DFT results

At the SCAN level, Al2TiLaO6 [#121] (at 1.5 GPa) shows a volume per atom of 9.9 A^3/atom.

According to rev-vdW-DF2, Pt3TeSe5 [#157] (+3% uniaxial strain along [11-20]) has a density of electronic states g(E) within roughly 0.2 eV on either side of the Fermi level of 0.296 states/eV per atom, a strain energy per atom of 6.635 meV per atom and an axial stress under uniaxial loading (tensile positive) of 3.452 GPa.

At the WC level, Ga3PAs2 [#44] shows a computed energy band gap of 0.82 eV.

At the HSEsol level, an atomically thin sheet of Bi2S3 (on the lattice of Bi2Se3) shows a computed Eg^dir of 1.902 eV.

According to PET-OMat-S+D3(BJ) (machine-learned potential), Ga3InSe3S [#156] has a heat of formation of -0.55 eV per atom.

At the HSE06@PBE level, LiHS [Pmc21] (-3% uniaxial strain along [010], other dimensions held) shows a computed Eg^dir of 4.559 eV.

At the PBEsol level, CuIr [#187] (+1.5% biaxial strain in the (0001) plane) shows a strain perpendicular to the (0001) plane of -1.179 %.

According to LDA, Cs2FCl [#166] (remark: doubtful: it includes the strain energy of another functional's geometry) has a heat of formation of -2.45 eV per atom.

At the WC level, Hg2O [#224] (on the lattice of Ag2O) shows a lowest optical phonon frequency at Γ (imaginary shown as negative) of -139.4 cm-1.

According to LDA, FePb2I6 [#225] has a volumetric mass density of 7.514 g/cm³, an average nearest-neighbor distance of 2.753 Å, an a of 10.29 Å and a mean bond length between the Pb site and its 12 nearest neighbours of 3.638 Å.

According to revTPSS, NaLiS2 [P63/mmc] (+3% biaxial strain in the (0001) plane, other dimensions held) has a strain energy per atom of 7.990 meV per atom and a mean in-plane stress σ∥ (positive = tensile) of 2.244 GPa.

At the GFN1-xTB (tight binding) level, Ge9Si [#160] shows a volume per atom of 24.1 A^3/atom.

At the PBEsol level, rock-salt CdS (remark: doubtful: the gap is so narrow that the bands may be crossed or inverted) shows a computed energy band gap of 0.12 eV. Measurements on CdS (hexagonal (greenockite)) find a band gap of 2.42 eV (direct).

At the PBE level, Zn4GeSiO8 [#82] (-1% uniaxial strain along [110]) shows a c of 6.666 Å, a volumetric mass density of 4.796 g/cm³, an average nearest-neighbor distance of 1.791 Å, a distance from germanium to the closest atom in its first coordination shell of 1.776 Å, a first-shell Ge bond distance (max.) of 1.778 Å and an average transverse strain of 0.339 %.

At the PET-MAD-S 1.6 (machine-learned potential) level, ScP2S4Br [P4/mmm] shows a lowest optical phonon frequency at Γ (imaginary shown as negative) of -195.0 cm-1.

According to PET-MAD-S 1.6 (machine-learned potential), TiRb2F6 [#164] has an incompressibility of 31 GPa.